DFT results

Compound; Symmetry; System; Method; Remark; Result
rutile (O2Ti); -; F_O center, charge 0, spin 1/2, about Cs symmetry, nucleus: Ti with 6 O at 1.92 to 2.00 Å, 3.5 Å from the atom with the most spin; DD-PBE0 on HSE06 geometries; "hardly checked against measurements for such a metal; much of the isotropic part may be the PAW potential's error; the orbital term is left out, and may be large"; ⁴⁷Ti Fermi contact term a_iso -3.45 MHz
AlH3* → AlH2* + H* on W(110); -; -; optB88-vdW//rev-vdW-DF2; this method puts whole depositions too far uphill; reaction energy with each species adsorbed separately -0.14 eV
4H-CSi; P6_3mc; Ta_C center, 4H phase, k site of the C sublattice, net charge +1, with off-center relaxation of Ta; DFT (r2SCAN); -; "interatomic distance between Ta and the 4th nearest of the silicon atoms neighboring it or its starting position 2.66 angstrom; Ta–Si bond-stretching force constant (4th closest Si atom among the neighbours of Ta and of its original site) 5.8 eV/Å²"
reduced-density amorphous InGaZnO4 (ρ = 5.53 g cm⁻³); -; O atom (bonded to 1 In and 3 Zn at 1.95 to 2.18 Å), sample 1, generated by quenching, no defect introduced; r2SCAN with semicore states; "such values missed their lab check; a learned potential made the glass"; C_Q(¹⁷O) 2.49 MHz
aqueous oxidation of the Si-Si bond of SiH(GeH3)(SiH3)-SiH3 (a cluster model of SiGe) by HO2⁻; -; 3 extra explicit H2O, [etchant] = 1 M, multistep oxidation, not the lowest path found; LC-ωPBE-D3(BJ)/SMD//B3LYP-D4; this method missed its lab check; maximum Gibbs energy rise from the reactants or any minimum to a later transition state at 25 °C 88.9 kJ mol⁻¹
bare wurtzite ZnO(10-10); -; "reaction MoO2Cl* → MoO2* + Cl* (further dissociation; following MoO2Cl2 → MoO2Cl* + Cl*; the grafted Mo is bonded to two O of the surface), 1.34 nm² cell"; ωB97M-V//r2SCAN+rVV10; not checked against measurements; "reaction energy ΔE 0.33 eV; reaction energy to the product at the most stable site found -0.59 eV"
wurtzite ZnO with Be on 8.33% of the cation sites; -; (0001) film at 0% biaxial strain, one quasi-random Zn44Be4O48 cell, single domain; r2SCAN+rVV10; this method missed its lab check; piezoelectric charge constant d33,f of a clamped film, perpendicular to the film plane 5.48 pm/V
hydrogen transfer from adsorbed CH3C(CH)CH to the N-terminated ε-TaN(10-11) surface to form adsorbed CH3C(C)CH; -; -; harmonic transition-state theory on rev-vdW-DF2; "this method missed its lab check on barriers; the barrier may be far too high, as the path may not begin at the reactant's lowest pose"; "log10 of the forward rate coefficient in s⁻¹ at 200 °C 3.9; log10 of the forward rate coefficient in s⁻¹ at 300 °C 5.4; log10 of the forward rate coefficient in s⁻¹ at 400 °C 6.5; log10 of the backward rate constant in site⁻¹ s⁻¹ at 300 °C and unit coverages 3.6"
gas-phase reaction ZrCp2Me2 + HF → ZrCp2MeF + CH4; -; -; transition-state theory on PBE0-D3(BJ); "not checked against measurements; the reactants first form a complex; the barrier from the reactants' complex may be much higher"; "log10(k_obs/s⁻¹) under pseudo-first-order conditions, 100 Pa co-reactant, 200 °C 3.2; log10(k_obs/s⁻¹) under pseudo-first-order conditions, 100 Pa co-reactant, 300 °C 3.0; log10(k_obs/s⁻¹) under pseudo-first-order conditions, 100 Pa co-reactant, 400 °C 2.9"
one Al atom on free-standing pristine monolayer 1H-WSe2; -; where it lands, in a periodic sheet of 81 atoms; r2SCAN+rVV10; the spin state depends on the k-mesh; "energy of the highest occupied state referenced to the atom-side vacuum level -3.59 eV; E_LUMO − E_vac (atom side) -3.51 eV"
amorphous Ga-Zn oxide (Ga:Zn = 1:1); -; "O atom (bonded to 1 Ga and 3 Zn; to 4 Zn without the defect; 2.61 Å from the defect) at interstitial H (charge -1; as H on metal; nearest metals Zn at 1.7 Å, Zn at 1.9 Å, Zn at 2.3 Å, Zn at 2.8 Å and Zn at 3.0 Å)"; LAK on r2SCAN geometries; "such values missed their lab check; a learned potential made the glass; usually not the lowest form at this charge; includes a lasting rearrangement of the glass"; C_Q(¹⁷O) 1.62 MHz
free-standing (011) slab of polar orthorhombic (Pca21) ZrO2 with 8 cation layers; -; polar axis c, with 1 × (O²⁻ added on the positive face and O²⁻ taken off on the negative face) per 38 Å² cell; one-shot HSE06 on r2SCAN+rVV10 orbitals and geometries; "not checked against measurements; includes the effect of the field from its faces' net charge; it may have no barrier to the lower form; rough, as the bare film leaves this phase; only metastable"; total-energy difference from the pristine slab per charge pair introduced at the surfaces (negative = stabilizing) 2.084 eV
Si; -; Re_i center, charge -1, spin 1, about Td symmetry, nucleus: Si with 4 Si at 2.35 to 2.36 Å, 5.94 Å from the atom with the most spin, mean of 12 alike; r2SCAN on HSE06 geometries; "sensitive to the k-mesh; the isotropic part lacks core polarization"; "isotropic HFCC of ²⁹Si -8.23 MHz; axial spin-dipolar term b of the ²⁹Si A-tensor (A∥ = a_iso + 2b) -0.43 MHz"
rutile-phase TiO2 containing 4 Al in place of Ti and 2 vacant O sites per 8 formula units; -; lowest-energy configuration found, relaxed to zero stress, space group P1, parent rutile axes with a ≤ b; DFT (PBEsol); "the same calculation in PBEsol on the r2SCAN+rVV10 structure missed its lab check; the rutile cell is probably only metastable"; "ion-clamped dielectric constant in the a direction 4.73; ε_∞ (E ∥ b) 4.71; ε_∞ along c 5.13"
Ti(NMe2)4 adsorbed on bare β-Ga2O3(010); -; adsorbed as the whole molecule, 0.73 per square nanometre; RPBE-D3//r2SCAN+rVV10; "not checked against measurements; partly dissociated, with a bond stretched by over 18%; the surface is metastable, as it has a lower form; a bond of the surface opens"; binding energy to the surface (negative if bound) -4.30 eV
gas-phase reaction SiH2(NMe2)2 → SiH3(NMe2) + MeN=CH2; -; -; r2SCAN-D4//PBE0-D3(BJ); not checked against measurements; reaction enthalpy change, ΔH_rxn (298 K) 163.6 kJ mol⁻¹
Ge-substituted Pca2₁ ZrO2, 6.25% of cation sites; -; one Zr30Ge2O64 quasi-random supercell as a single-domain (001) film, equibiaxial strain of +2%, Voigt axes set with 1 on the long axis and 3 on the polarization vector counted from the fluorite structure; DFT (LDA); not checked against measurements; "elastic constant C11 262 GPa; elastic constant C22 355 GPa; elastic constant C33 346 GPa; elastic constant C23 126 GPa; elastic constant C13 93 GPa; elastic constant C12 89 GPa"
(111) surface of rhodium carrying 9.1 F per nm² on the terrace; -; etch step *RhF3 + *F → RhF4(g) (the Rh is an adatom, and takes F from the terrace), periodic surface cell, 0.99 nm² in area; r2SCAN+rVV10; "not checked against measurements; its electronic state is in doubt; r2SCAN+rVV10's magnetism here may be an artefact"; reverse reaction barrier with the products still adsorbed 0.89 eV
Si2Cl6 on 1 ML fcc-site H preadsorbed on Ru(0001); -; adsorbed as the whole molecule, 0.99 per square nanometre; rev-vdW-DF2; not checked against measurements; binding energy to the surface (negative if bound) -0.47 eV
the gas-phase dissociative ionization e⁻ + TaF3(OH) → TaF3 + OH⁺ + 2 e⁻; -; -; B2GP-PLYP-D3(BJ)//ωB97X-D3(BJ); not checked against measurements; thermochemical onset at 0 K 17.67 eV
CoSi; P2_13; free-standing 1.1 nm thick (100) film, 20-atomic-layer slab, both surfaces Co/Si-terminated and cut 0.87 Å above the next Co/Si layer, ordered F adlayer on the top surface at 5.2 atoms/nm²; DFT (r2SCAN); magnetic here, unlike the bulk, perhaps spuriously; "interplanar spacing after geometry optimisation (planes 1 and 2 from the top, negative owing to their interchange) -0.272 angstrom; optimized spacing between layers 2 and 3, counted from the top surface 0.776 angstrom; optimized spacing between layers 3 and 4, counted from the top surface 0.259 angstrom"
clean Mo(110) surface; -; "O atom (in C5MoO5; bonded to C; one of 2 alike) of the adsorbed product of the step Mo(CO)6 → Mo(CO)5* + CO*, θ = 0.89 nm⁻²"; RPBE ΔSCF on r2SCAN+rVV10 geometries; "not checked against measurements; the product may have lower forms"; O 1s binding energy plus the adsorbate-free surface's work function, minus the 1s binding energy of O bonded to C in gaseous hexacarbonylmolybdenum -2.76 eV
alpha-GeTe; R3m; Ir_Ge center; G0W0 from r2SCAN + r2SCAN+rVV10 relaxation energies; "spin-orbit coupling matters here, and is left out; less sure for a partly filled d or f shell; not converged with the cell's size; not checked against measurements"; (3−/1+) thermodynamic transition level above the valence band edge 0.36 eV
amorphous SiO2 with 4.1 OH/nm²; -; reaction O-H* + BCl3 → O-BCl2* + HCl, 1.45 nm² of surface per supercell; r2SCAN+rVV10; "one patch of a glass that a learned potential made; the slab has a lower form"; "H–Cl separation at the saddle point for the bond that forms 1.82 angstrom; B–O separation at the saddle point for the bond that forms 1.42 angstrom; d_TS(O–H) of the bond cleaved in the reaction 1.05 angstrom; d_TS(B–Cl) of the bond cleaved in the reaction 2.25 angstrom; minimum possible magnitude of the transition state's imaginary frequency 158 1/cm; ZPE correction to the transition-state energy, relative to the separated reactants -0.06 eV"
gas-phase dissociative ionization e⁻ + Al(nPr)Cl → Al(nPr) + Cl⁺ + 2 e⁻; -; -; CCSD(T)//ωB97X-D3(BJ); not checked against measurements; thermochemical onset at 0 K 16.53 eV
surface reaction cyclo[CH2CH2CH2CH2CH]* → cyclo[CH2CH2CH2CHCH]* + H* over the Al-terminated (110) plane of Al3Ta; -; -; rev-vdW-DF2; -; "C–H distance in the transition state, breaking bond 1.95 angstrom; rigid-slab imaginary frequency at the first-order saddle point, given as a positive number 317 1/cm; net adsorbate charge at the transition state from Bader analysis -0.82 e; ZPE correction to E_a,fwd -0.15 eV"
gas-phase reaction HCOOH → HCO + OH; -; -; ωB97M-V//PBE0-D3(BJ); not checked against measurements; molar enthalpy of reaction at 298 K 456.2 kJ mol⁻¹
aqueous C6H4O7⁴⁻; -; "singlet; ligand, in any protonation state: citrate"; B3LYP-D4/C-PCM with no outer waters; -; zero-point energy (ZPE) 267.3 kJ mol⁻¹
TiCl2(NH3)⁻ + Cl dissociation channel of electron attachment to an isolated TiCl3(NH3) molecule; -; -; PBE0-D3(BJ)//ωB97X-D3(BJ); "not checked against measurements; a ground state's spin is unsure"; thermochemical onset at 0 K 3.95 eV
NiSi2(111)-Si surface carrying an atomic F adlayer; -; slab area 1.15 × 10⁻¹⁴ cm² per cell; r2SCAN+rVV10//rev-vdW-DF2; not checked against measurements; "adsorbate formation energy averaged over the layer, 0.9 nm⁻², with the chemical potential set by F2(g) -4.49 eV; adsorbate formation energy averaged over the layer, 2.6 nm⁻², with the chemical potential set by F2(g) -4.46 eV; adsorbate formation energy averaged over the layer, 5.2 nm⁻², with the chemical potential set by F2(g) -4.32 eV; adsorbate formation energy averaged over the layer, 7.8 nm⁻², with the chemical potential set by F2(g) -4.24 eV"
gas-phase reaction SnH2(OH2) → SnH2 + H2O; -; -; r2SCAN-D4//PBE0-D3(BJ); not checked against measurements; DH_298 (bond dissociation enthalpy) 56.8 kJ mol⁻¹
one Fe atom on free-standing monolayer h-BN with a single B vacancy whose 3 rim atoms are replaced by O; -; -; HSE06+rVV10 on r2SCAN+rVV10 geometries; the same calculation in r2SCAN+rVV10 missed its lab check; "E_ads at the most favorable site, referenced to the isolated atom, positive for binding 0.32 eV; relative energy of the permeation transition state (reference: isolated atom) 2.35 eV; ΔE at the most stable site, relative to an adatom on the defect-free sheet -0.33 eV; energy relative to an adatom on the pristine sheet at the transition state for passing through 2.35 eV"